compound  symmetry  theory  result
MoYCaNaO₆  P2₁  r²SCAN  density 4.50 g/cm^3; energy relative to the most stable decomposition products 34 meV/atom; cohesive energy 5.86 eV per atom
GaTa₄C₃  P6₃/mmc  r²SCAN  density 13.58 g/cm^3; energy relative to the most stable decomposition products -8 meV/atom; cohesive energy 7.85 eV per atom; density of states at the Fermi level 0.30 per eV per atom
Al₂Ti₄CO  P3̄m1  r²SCAN  density 4.25 g/cm^3; energy relative to the most stable decomposition products 55 meV/atom; cohesive energy 5.73 eV per atom; density of states at the Fermi level 0.41 per eV per atom
VLiK₂O₄  C2/m  r²SCAN  density 2.76 g/cm^3; energy relative to the most stable decomposition products -13 meV/atom; cohesive energy 4.86 eV per atom
In₂MgGe₂  P4/mbm  r²SCAN+rVV10  density 5.97 g/cm^3; energy relative to the most stable decomposition products 191 meV/atom; cohesive energy 2.96 eV per atom; density of states at the Fermi level 0.39 per eV per atom
ZnIn2SnP4  I-42m  r²SCAN  density 4.62 g/cm^3; energy relative to the most stable decomposition products 7 meV/atom; cohesive energy 3.20 eV per atom
BaAg3Al5  Cmcm  r²SCAN  density 5.27 g/cm^3; energy relative to the most stable decomposition products 14 meV/atom; cohesive energy 3.38 eV per atom; density of states at the Fermi level 0.31 per eV per atom
HfV2O6  Pbcn  r²SCAN+U  density 6.81 g/cm^3; energy relative to the most stable decomposition products 18 meV/atom